DFT results

formula & case & method & remark & result \\
\hline
Si(110) with a monolayer of F (one on each outermost Si atom) & etch step (*Si)SiF3 + *Si-F → *Si-*Si + SiF4(g) (SiF4 leaving, with a neighbour's F; once the site has reacted with 2 F2), simulation box with 1.25 nm² in-plane area & HSE06-D3(BJ)//r2SCAN+rVV10 & r2SCAN+rVV10 missed its lab check on barriers; a higher saddle may lie on the way; the saddle covers only a later part of the step & ΔE‡ 1.12 eV \\
hydroxylated α-cristobalite SiO2(101) with 4.9 single silanols per nm² & reaction O-H* + SiMe3(NHSiMe3) → O-SiMe3* + SiMe3(NH2) (first ligand exchange), slab model with a 1.63 nm² lateral cell & HSE06-D3(BJ)//r2SCAN+rVV10 & r2SCAN+rVV10 missed its lab check on barriers & forward reaction barrier from the adsorbed state 0.87 eV; TS energy vs. separated reactants -0.14 eV; reverse reaction barrier relative to the adsorbed product state 1.25 eV; ΔE‡_overall, largest rise from any state to a subsequent one, desorption step included 0.87 eV \\